Calculated properties

B3LYP-D4/C-PCM run on cleavage of the Si–O bond by HF in water for the Si(OH)3-OSi(OH)3 cluster model of SiO2, etchant at 1 mol/L, no additional explicit waters, associative path (remark: this method missed its lab check) finished: free energy rise between the two structures that determine the ωB97M-V barrier (25 °C) = 96.6 kJ/mol
B3LYP-D4/C-PCM run on breaking of the germanium-germanium bond in Ge(GeH3)(OH)2-GeH3 (a molecular model of germanium) by the HF2⁻ ion in water, microsolvated with 1 extra H2O, 1 mol·L⁻¹ etchant, associative (via adduct) (remark: this method missed its lab check; with so few waters the barrier may be far off; ωB97M-V's barriers for Ge and SiGe are far above those from measured etch rates) finished: free energy rise between the two structures that determine the ωB97M-V barrier (25 °C) = 122.5 kJ/mol
B3LYP-D4/C-PCM run on aqueous-phase H2SO5 oxidation of the Si(SiH3)3-SiH3 cluster model of Si at its Si-Si bond, one-step oxidation by 1 molar preassociated etchant with 3 added explicit waters (remark: this method missed its lab check) finished: free energy rise between the two structures that determine the ωB97M-V barrier (25 °C) = 121.7 kJ/mol
B3LYP-D4/C-PCM run on the aqueous cleavage of the Si-O bond of Si(OH)3-OSiH3 (a cluster model of SiO2) by H3PO4, 1 further explicit water, etchant at 1 mol/L, associative path (remark: this method missed its lab check) finished: free energy rise between the two structures that determine the ωB97M-V barrier (25 °C) = 76.2 kJ/mol
B3LYP-D4/C-PCM run on the aqueous cleavage of the Si-N bond of SiF2-NH in the ring SiF2NH(SiH2NH) (a cluster model of silicon nitride) by water (helped by H3PO4), 3 further explicit waters, etchant at 1 mol/L, associative path (remark: this method missed its lab check; another path, with a much lower barrier, may be taken instead; ωB97M-V's Si-N barriers are far below those from measured etch rates) finished: free energy rise between the two structures that determine the ωB97M-V barrier (25 °C) = 58.4 kJ/mol
B3LYP-D4/C-PCM run on breaking of the Si-O bond by H2O attack on Si(CH3)(OH)2-OSiH3 (a molecular model of low-k organosilicate) in aqueous media, associative pathway in pure water, 2 extra explicit H2O (remark: this method missed its lab check) finished: free energy rise between the two structures that determine the ωB97M-V barrier (25 °C) = 123.4 kJ/mol
B3LYP-D4/C-PCM run on Ge-H bond cleavage of cluster GeH(SiH3)2-H (SiGe model) by F⁻(aq) with NH4⁺(aq), microsolvated by 3 additional H2O, c(preassociated etchant) = 1 mol/L, direct path without an adduct (remark: this method missed its lab check; ωB97M-V's barriers for Ge and SiGe are far above those from measured etch rates) finished: free energy rise between the two structures that determine the ωB97M-V barrier (25 °C) = 148.7 kJ/mol
B3LYP-D4/C-PCM run on the aqueous cleavage of the Ga-N bond of GaCl2(H2O)-NH2 (a cluster model of GaN) by HF, 3 further explicit waters, etchant at 1 mol/L, a path on which the metal first binds the new group (remark: this method missed its lab check; the metal has fewer neighbors than in many solids, so may react far more easily than its film; the metal may hold too few waters; ωB97M-V's barriers on metals are below measured ones) finished: free energy rise between the two structures that determine the ωB97M-V barrier (25 °C) = 32.7 kJ/mol